Within r2SCAN meta-GGA, Zn2Pt2YBa in P-3m1, no. 164 is found to have a Fermi-level DOS including spin-orbit effects of 0.56 per eV per atom.

Within r2SCAN meta-GGA, Ca3Pt7Au2 in R-3m is found to have a Fermi-level DOS including spin-orbit effects of 0.61 per eV per atom.

Within r2SCAN meta-GGA, Pt4MnBa2Sb3 in P-4m2, no. 115 is found to have a Fermi-level DOS including spin-orbit effects of 0.43 per eV per atom.

Within r2SCAN meta-GGA, Ba2Pd4Sn3Ge in P-4m2 is found to have a Fermi-level DOS including spin-orbit effects of 0.54 per eV per atom.

Within r2SCAN meta-GGA, Sn2Rh2Sc in Pmmn, no. 59 is found to have a Fermi-level DOS including spin-orbit effects of 0.31 per eV per atom.

Within r2SCAN meta-GGA, NiGdSb2 in P4/nmm, no. 129 is found to have a Fermi-level DOS including spin-orbit effects of 0.55 per eV per atom.

Cr2IrB2 in Immm was studied in r2SCAN meta-GGA, where its Fermi-level DOS including spin-orbit effects equals 0.48 per eV per atom and its binding energy per atom relative to free atoms (SOC included) equals 5.42 eV per atom.

Within r2SCAN meta-GGA, Ni5HfB2 in Immm, no. 71 is found to have a Fermi-level DOS including spin-orbit effects of 0.39 per eV per atom and a binding energy per atom relative to free atoms (SOC included) of 5.61 eV per atom.

Within r2SCAN meta-GGA, Au5Rb8Br in I-4, no. 82 is found to have a Fermi-level DOS including spin-orbit effects of 0.66 per eV per atom.

Sc4BiSb2Te in P2/m was studied in r2SCAN+rVV10, where its Fermi-level DOS including spin-orbit effects equals 0.31 per eV per atom.

Within r2SCAN meta-GGA, Bi2Mn3Ra2O2 in I4/mmm, no. 139 is found to have a Fermi-level DOS including spin-orbit effects of 0.02 per eV per atom.

Ba2Mg4Ge3Bi in P-4m2 was studied in r2SCAN meta-GGA, where its Fermi-level DOS including spin-orbit effects equals 0.16 per eV per atom.

ZrMgLi2Te4 in P2/m, no. 10 was studied in r2SCAN+rVV10, where its Fermi-level DOS including spin-orbit effects equals 0.014 per eV per atom.

Pt9La2Sr in R-3m, no. 166 was studied in r2SCAN meta-GGA, where its Fermi-level DOS including spin-orbit effects equals 0.70 per eV per atom.

Within r2SCAN meta-GGA, Y2CuAu4Ga3 in P-4m2 is found to have a Fermi-level DOS including spin-orbit effects of 0.52 per eV per atom.

Within r2SCAN meta-GGA, Be4OsSi in F-43m, no. 216 is found to have a Fermi-level DOS including spin-orbit effects of 0.005 per eV per atom and a binding energy per atom relative to free atoms (SOC included) of 4.95 eV per atom.